Q: What does DFT-r2SCAN give for Ba5Al5Sn (space group P-6m2, hexagonal)?
A: The 5d-projected local density of states at the Fermi level per eV per barium atom is 0.28, the 3p-projected local density of states at the Fermi level per eV per aluminum atom is 0.31, the 5s-projected local density of states at the Fermi level per eV per tin atom is 0.003 and the 5p-projected local density of states at the Fermi level per eV per tin atom is 0.30.

Task: estimate the DFT-r2SCAN result for Cu2NiPS4 (space group I-4, tetragonal).
Answer: electron band mass 3.10 m_e

Task: estimate the r²SCAN+rVV10 result for Rb2CdU3S8 (space group R3m, rhombohedral).
Answer: Rb 4p electron count per atom (filled states) 6.0, occupied Rb 4p band centre relative to the VBM -11.52 eV, Cd 4d electron count per atom (filled states) 10, occupied Cd 4d band centre relative to the VBM -8.85 eV, U 6d electron count per atom (filled states) 2.3 and U 5f electron count per atom (filled states) 2.9

Q: What does r²SCAN + spin-orbit coupling give for VCoRhGa (space group F-43m, cubic)?
A: The magnetic polarization J (spin only) is 0.45 T.

Q: What does DFT-r2SCAN give for La2MgGa3 (space group Fmmm)?
A: The 5d-projected local density of states at the Fermi level per eV per lanthanum atom is 1.11, the 4f-projected local density of states at the Fermi level per eV per lanthanum atom is 0.073, the 4s-projected local density of states at the Fermi level per eV per gallium atom is 0.012 and the 4p-projected local density of states at the Fermi level per eV per gallium atom is 0.36.

Task: estimate the DFT-r2SCAN result for Sr2Zn12Al5 (space group R-3m, rhombohedral).
Answer: enthalpy of formation -0.18 eV/atom

Q: What does r²SCAN+U give for Sr3CoPtO6 (space group C2/c)?
A: The effective hole mass along a direction tilted 33° from the normal to the b–c plane is 1.1 m_e, the effective mass of holes in the b direction is 3.9 m_e and the mh at 33° to [001] is 4.5 m_e.

Task: estimate the DFT-r2SCAN result for Ta2Ru3Pd3 (space group Pmmm, orthorhombic).
Answer: ε2 at 0.5 eV excluding the intraband (Drude) term 56, ε2 at 0.75 eV excluding the intraband (Drude) term 44, ε2 at 1 eV excluding the intraband (Drude) term 34, ε2 at 1.25 eV excluding the intraband (Drude) term 31, ε2 at 1.5 eV excluding the intraband (Drude) term 31 and ε2 at 2 eV excluding the intraband (Drude) term 40